{"compound": "m-ZrO₂", "system": "Ir_{Zr}, N↑ − N↓ equivalent to 1 μB at q = 0 and 0 μB at q = -1", "method": "HISS", "remark": "the host also self-traps holes; from an extrapolated curve; such barriers missed their lab check, and real ones can be far lower", "height of the crossing point above the initial-state minimum in the configuration coordinate diagram, hole capture at q = -1 [eV]": 1.44}
{"compound": "monoclinic HfO₂", "space_group": "No. 14", "system": "Va_{O}-Va_{O} associate, first O site 4-coordinate by Hf, mean 2.20 Å, second O site 4-coordinate by Hf, mean 2.20 Å, spin-only moments 0 μB (charge 0) and 1 μB (charge -1), charge 0 in a higher-lying local minimum", "method": "r2SCAN meta-GGA", "remark": "such barriers missed their lab check, and real ones can be far lower", "classical electron capture barrier at charge 0 from the configuration coordinate diagram [eV]": 0.00, "Marcus activation energy for electron capture by the defect in charge state 0 [eV]": 0.00}
{"compound": "cubic AlAs", "system": "Va_{Al}, N↑ − N↓ equivalent to 1 μB at q = -2 and 0 μB at q = -3", "method": "HSE06 hybrid DFT", "remark": "from an extrapolated curve; such barriers missed their lab check, and real ones can be far lower", "height of the crossing point above the initial-state minimum in the configuration coordinate diagram, hole capture at q = -3 [eV]": 1.48}
{"compound": "anatase TiO₂", "space_group": "No. 141", "system": "Va_{Ti}, N↑ − N↓ equivalent to 1 μB at q = -3 and 0 μB at q = -4", "method": "HSE06 hybrid DFT", "remark": "one charge is never the lowest (negative U); the host also self-traps holes; from an extrapolated curve; such barriers missed their lab check, and real ones can be far lower", "height of the crossing point above the initial-state minimum in the configuration coordinate diagram, hole capture at q = -4 [eV]": 0.01, "Marcus hole-capture barrier, q = -4 [eV]": 0.02}
{"compound": "CuAu-type GaInAs₂", "system": "Pd_{Ga}, N↑ − N↓ equivalent to 0 μB at q = +1 and 1 μB at q = 0", "method": "HISS", "remark": "from an extrapolated curve; such barriers missed their lab check, and real ones can be far lower", "classical electron capture barrier at charge +1 from the configuration coordinate diagram [eV]": 1.55}
{"compound": "zinc-blende SiGe", "space_group": "No. 216", "system": "Oᵢ-Va_{Si} associate, ordered alloy, total magnetic moment 0 μB for q = 0 and 1 μB for q = -1", "method": "HISS", "remark": "the same atoms are lower as another defect; such barriers missed their lab check, and real ones can be far lower", "classical electron capture barrier at charge 0 from the configuration coordinate diagram [eV]": 0.53, "Marcus activation energy for electron capture by the defect in charge state 0 [eV]": 0.54, "Marcus hole-capture barrier, q = -1 [eV]": 0.45}
{"compound": "beta-Ga₂O₃", "space_group": "No. 12", "system": "Va_{O}-C_{O} associate, first O site 4-coordinate by Ga, mean 2.01 Å, second O site 3-coordinate by Ga, mean 1.87 Å, spin-only moments 0 μB (charge +2) and 1 μB (charge +1), charge +1 in a higher-lying local minimum", "method": "r2SCAN meta-GGA", "remark": "one charge is never the lowest (negative U); one vibration describes it poorly; the host also self-traps holes; such barriers missed their lab check, and real ones can be far lower", "height of the crossing point above the initial-state minimum in the configuration coordinate diagram, hole capture at q = +1 [eV]": 0.06}
{"compound": "wurtzite ZnO", "space_group": "P63mc", "system": "Re on Zn's site, net spin 2 μB at charge +3 and 3 μB at charge +2", "method": "r2SCAN meta-GGA", "remark": "such barriers missed their lab check, and real ones can be far lower", "height of the crossing point above the initial-state minimum in the configuration coordinate diagram, hole capture at q = +2 [eV]": 0.00}
{"compound": "diamond cubic Si", "space_group": "No. 227", "system": "Cᵢ-Al_{Si} associate, total magnetic moment 0 μB for q = +1 and 1 μB for q = 0, metastable configuration at q = 0", "method": "HSE06 hybrid DFT", "remark": "it has rearranged away from the named sites; the same atoms are lower as another defect; from an extrapolated curve; such barriers missed their lab check, and real ones can be far lower", "classical electron capture barrier at charge +1 from the configuration coordinate diagram [eV]": 1.19}
{"compound": "tetragonal TiSrO₃", "system": "Cu_{Ti}, total magnetic moment 1 μB for q = 0 and 2 μB for q = -1, metastable configuration at q = 0", "method": "HSE06 hybrid DFT", "remark": "may be a broken-symmetry spin state; the carrier changes its orbital on the way; depends on the cell's size; may include a distortion of the host itself; from an extrapolated curve; such barriers missed their lab check, and real ones can be far lower", "classical electron capture barrier at charge 0 from the configuration coordinate diagram [eV]": 1.00, "height of the crossing point above the initial-state minimum in the configuration coordinate diagram, hole capture at q = -1 [eV]": 0.15}
{"compound": "MgO", "space_group": "Fm-3m", "system": "Pd on Mg's site, net spin 1 μB at charge +1 and 2 μB at charge 0", "method": "HSE06 hybrid DFT", "remark": "from an extrapolated curve; such barriers missed their lab check, and real ones can be far lower", "height of the crossing point above the initial-state minimum in the configuration coordinate diagram, hole capture at q = 0 [eV]": 0.14}
{"compound": "diamond-cubic Ge", "space_group": "Fd-3m", "system": "N on Ge's site next to interstitial O, net spin 1 μB at charge 0 and 0 μB at charge -1", "method": "HSE06 hybrid DFT", "remark": "from an extrapolated curve; such barriers missed their lab check, and real ones can be far lower", "classical electron capture barrier at charge 0 from the configuration coordinate diagram [eV]": 0.02, "Marcus activation energy for electron capture by the defect in charge state 0 [eV]": 0.01, "height of the crossing point above the initial-state minimum in the configuration coordinate diagram, hole capture at q = -1 [eV]": 0.00, "Marcus hole-capture barrier, q = -1 [eV]": 0.00}
{"compound": "β-Si₃N₄", "system": "Hf_{Si}-Ge_{Si} associate, total magnetic moment 1 μB for q = -1 and 0 μB for q = -2, metastable configuration at q = -2", "method": "HSE06 hybrid DFT", "remark": "one charge is never the lowest (negative U); such barriers missed their lab check, and real ones can be far lower", "classical electron capture barrier at charge -1 from the configuration coordinate diagram [eV]": 0.07, "Marcus activation energy for electron capture by the defect in charge state -1 [eV]": 0.09, "Marcus hole-capture barrier, q = -2 [eV]": 2.40}
{"compound": "rutile GeO₂", "space_group": "No. 136", "system": "Hg_{Ge}, N↑ − N↓ equivalent to 1 μB at q = +1 and 2 μB at q = 0", "method": "DD-r²SCAN", "remark": "from an extrapolated curve; such barriers missed their lab check, and real ones can be far lower", "height of the crossing point above the initial-state minimum in the configuration coordinate diagram, hole capture at q = 0 [eV]": 0.00}
{"compound": "alpha-Al2O3", "space_group": "R-3c", "system": "As on O's site, net spin 1 μB at charge +2 and 0 μB at charge +1", "method": "DD-r²SCAN", "remark": "one charge is never the lowest (negative U); from an extrapolated curve; such barriers missed their lab check, and real ones can be far lower", "height of the crossing point above the initial-state minimum in the configuration coordinate diagram, hole capture at q = +1 [eV]": 1.73}
{"compound": "h-BN", "space_group": "No. 194", "system": "B_{N}, N↑ − N↓ equivalent to 1 μB at q = +1 and 0 μB at q = 0", "method": "DD-r²SCAN", "remark": "one vibration describes it poorly; from an extrapolated curve; such barriers missed their lab check, and real ones can be far lower", "height of the crossing point above the initial-state minimum in the configuration coordinate diagram, hole capture at q = 0 [eV]": 0.14}